First-principles data

Crystal; Space group; Method; Bulk modulus [GPa]
Li2Na2SSe; P4mm, tetragonal; PET-OMat-S (machine-learned potential); 32
CuRuTi2; P4/mmm, tetragonal; DFT (PBEsol); 187
NbCoSi; F-43m; PET-OMat-S (machine-learned potential); 204
CuMnSr4O6; C2/m, monoclinic; HSE06 hybrid DFT; 90